Calculated properties

formula & symmetry & method & remark & mixing enthalpy with respect to I4/mcm SrCo2N2 and I4/mcm CaCo2N2 [meV/atom] \\
\hline
SrCaCo4N4 & I422, tetragonal & r2SCAN+rVV10 & doubtful: the cell and its end members may not have kept one structure & 6.064 \\